Computed values

formula	space group	functional	result
Ag8Hg3PtGe4Te8S8	C2	r2SCAN	calculated density 6.28 g/cm³; signed distance to the hull of all other phases (positive above) 97 meV per atom; atomization energy per atom 2.90 eV atom⁻¹; density of states at the Fermi level 0.07 per eV per atom
Li2SmAu3	P6_3/mmc	r2SCAN	calculated density 11.14 g/cm³; signed distance to the hull of all other phases (positive above) 16 meV per atom; density of states at the Fermi level 0.53 per eV per atom
NiAs-type PtSb	P63/mmc	r2SCAN	calculated density 12.57 g/cm³; signed distance to the hull of all other phases (positive above) 10 meV per atom; atomization energy per atom 4.52 eV atom⁻¹; density of states at the Fermi level 0.45 per eV per atom
Nb5Mo	C2/m	r2SCAN	calculated density 8.84 g/cm³; signed distance to the hull of all other phases (positive above) 11 meV per atom; atomization energy per atom 6.34 eV atom⁻¹; density of states at the Fermi level 1.16 per eV per atom
příbramite (copper antimony diselenide)	Pnma	r²SCAN+D4	calculated density 6.05 g/cm³; signed distance to the hull of all other phases (positive above) -10 meV per atom
Si7C	P-43m	r²SCAN+rVV10	calculated density 2.51 g/cm³; signed distance to the hull of all other phases (positive above) 259 meV per atom; atomization energy per atom 5.00 eV atom⁻¹; density of states at the Fermi level 0.03 per eV per atom
Rb16K7SrRh8Cl48	Cm	r2SCAN	calculated density 2.70 g/cm³; signed distance to the hull of all other phases (positive above) 28 meV per atom; atomization energy per atom 3.31 eV atom⁻¹
Zr3AlC	Pm-3m	r²SCAN+rVV10	calculated density 5.66 g/cm³; atomization energy per atom 6.49 eV atom⁻¹; density of states at the Fermi level 0.404 per eV per atom